| crystal | space group | theory | remark | E_surf [J/m²] |
|---|---|---|---|---|
| (010)-oriented NaCuMn2Se3 surface | Cmcm | r2SCAN | - | 0.38 |
| (011)-oriented CrMoO3 surface | P2/c | r²SCAN+U | - | 1.49 |
| (10-1)-oriented HgZn2In4Se9 surface | P1 | r²SCAN+rVV10 | may be polar | 0.63 |
| (210)-oriented Mo(N3)3 surface | Pm-3m | r2SCAN | may be polar | 0.07 |
| (001)-oriented FeO3 surface | I222 | r²SCAN+U | - | 0.67 |
| (0001)-oriented TiMnCo4Ge2 surface | R-3m | r2SCAN | - | 2.44 |
| (11-20)-oriented Zr8NbPb3C6 surface | P6_3/mcm | r2SCAN | - | 1.77 |
| (110)-oriented LiCdBi surface | F-43m | r²SCAN+D4 | - | 0.43 |
| (11-1)-oriented Nd2ZrVO6 surface | P2_1/c | r2SCAN | may be polar | 1.47 |
| (100)-oriented Be4As2S surface | P4_2/nmc | r²SCAN+rVV10 | - | 0.83 |
| (010)-oriented MgAl2Se4 surface | Pm | r2SCAN | - | 0.55 |
| (10-10)-oriented NiO surface | P6_3/mmc | r²SCAN+U | - | 1.50 |